First-principles data

## Hg2Ni3TeO8 (space group R-3m)
Boltzmann equation in r2SCAN+U results
relative coherence contribution to the lattice thermal conductivity at room temperature (r2SCAN+U): 11 %
mean phonon Γ/ω (r2SCAN+U, 300 K): 3.3 %

## CoFe3(PO4)4 (space group Pm)
Boltzmann equation in r2SCAN+U results
relative coherence contribution to the lattice thermal conductivity at room temperature (r2SCAN+U): 5 %
mean phonon Γ/ω (r2SCAN+U, 300 K): 1.8 %

## Ca2AgNi2V2O8(AsO4) (space group Ibca)
Boltzmann equation in r2SCAN+U results
relative coherence contribution to the lattice thermal conductivity at room temperature (r2SCAN+U): 30 %
mean phonon Γ/ω (r2SCAN+U, 300 K): 2.3 %

## V2W3O14 (space group P2/c)
Boltzmann equation in r2SCAN+U results
relative coherence contribution to the lattice thermal conductivity at room temperature (r2SCAN+U): 21 %
κ_L,max/κ_L,min at room temperature from the r²SCAN+U phonon BTE: 1.67
r2SCAN+U BTE phonon thermal conductivity κ_ph in the direction of poorest heat conduction at room temperature: 2.43 W/(m·K)
mean phonon Γ/ω (r2SCAN+U, 300 K): 2.9 %
directionally averaged κ_L at room temperature (BTE, r2SCAN+U): 3.46 W/(m·K)